First-principles data

Calculations on In2AlP2Sb (space group #156) (using the In2GaP2Sb cell parameters) with vdW-DF-cx yield an electronic DOS in a window of about ±0.2 eV centered on the Fermi energy of 0.050 states/eV per atom.